a Si dangling bond (backed by three N) near the interface of SiO2 on Si3N4, 6.8 Å into the amorphous Si3N4 from interface 1, total charge 0, reaction: Si-H → bare Si + H on a nearby anion; RPBE + transition-state theory with a kT/h prefactor (remark: one path at one site in one model; not checked against measurements); log10 of the forward rate constant (s⁻¹) from the ZPE-corrected barrier at 125 °C: -17.2; log10 of the forward rate constant (s⁻¹) from the ZPE-corrected barrier at 400 °C: -4.6; log10 of the backward rate constant in s⁻¹, including ZPE correction, at 125 °C: 6.7; log10 of the backward rate constant in s⁻¹, including ZPE correction, at 400 °C: 9.5